First-principles data

We ran PBEsol on HSE06 geometries on lithium on a lattice site (LiC) in C (Fd-3m, #227) (charge -1, spin 1, about Cs symmetry, nucleus: C with 4 C at 1.53 to 1.55 Å, 4.48 Å from the atom with the most spin, mean of 2 alike) and found that its isotropic ¹³C hyperfine coupling a is 7.69 MHz, its axial ¹³C hyperfine coupling b (A∥ = a + 2b) is 1.38 MHz and its net spin on the atom (in its Voronoi cell) is 0.020 electrons.
When substitutional iridium on the silicon site (IrSi) in zinc-blende SiC (3C polytype, charge 0, spin 1/2, about Cs symmetry, nucleus: C with 4 Si at 1.88 to 1.89 Å, 4.77 Å from the atom with the most spin, mean of 2 alike, the 2nd highest in isotropic coupling's size of 4 such) is calculated with HSE06 hybrid DFT (remark: probably depends on the cell's size), the isotropic ¹³C hyperfine coupling a is 14.1 MHz, the axial ¹³C hyperfine coupling b (A∥ = a + 2b) is 0.89 MHz, the net spin on the atom (in its Voronoi cell) is 0.010 electrons, the net s spin on the atom (in its PAW sphere) is 0.002 electrons and the net p spin on the atom (in its PAW sphere) is 0.004 electrons.